Formula & Symmetry & System & Functional & Remark & Theoretical band gap [eV] & experiment \\
\hline
tetragonal Mn2FeNi & P4/mmm & +1% biaxial strain in the (100) plane & GGA-PBE & doubtful & 0.00 & - \\
orthorhombic InAlPSb & Pmm2 & - & GGA-PBE & - & 0.22 & - \\
monoclinic ScInO3 & C2/m & - & GGA-PBEsol & - & 2.86 & - \\
orthorhombic Ga4NSb3 & Amm2 & - & SCAN & - & 0.00 & - \\
trigonal Sc3YIn2B3N9 & P31m & - & GGA-PBEsol & - & 1.88 & - \\
orthorhombic barium orthosilicate & Pnma & at 6 GPa & HSEsol & - & 6.55 & - \\
1T-hafnium disulfide & P-3m1 & -3.6% biaxial strain in the (0001) plane & r²SCAN & - & 0.55 & unstrained HfS2 (P-3m1): band gap = 1.9 eV \\
triclinic potassium tetrasilicate & P-1 & -0.8% uniaxial strain along [100] & GGA-PBEsol & - & 4.57 & - \\
rutile (titanium dioxide) & - & - & GW (G₀W₀@PBE) & - & 3.10 & band gap = 3.05 eV (rutile, approximate) \\
monoclinic Sc5Al3N8 & Pm & -2.4% biaxial strain in the (001) plane & GGA-PBEsol & - & 0.29 & - \\
VCr2AlO6 & R3 & - & GGA-PBE & not the ground state & 0.20 & - \\
rhombohedral Co3NiSi8 & R-3m & -3% biaxial strain in the (0001) plane & PBE+D2 & - & 0.00 & - \\
cubic perovskite sodium tantalate & - & +2% biaxial strain in the (001) plane & HSE06@PBE & - & 4.02 & unstrained NaTaO3 (phase not stated): band gap = 4.0 eV (powder, NiO-loaded photocatalyst) \\
monoclinic Pt5NiGe2Si2 & Cm & -3% biaxial strain in the (001) plane & DFT-LDA & - & 0.00 & - \\
Au2PdIn & P4/mmm & -2% biaxial strain in the (001) plane & DFT-LDA & - & 0.00 & - \\
cubic CsKSiF6 & F-43m & +1.5% uniaxial strain along [110] & HSE06@PBE & - & 9.39 & - \\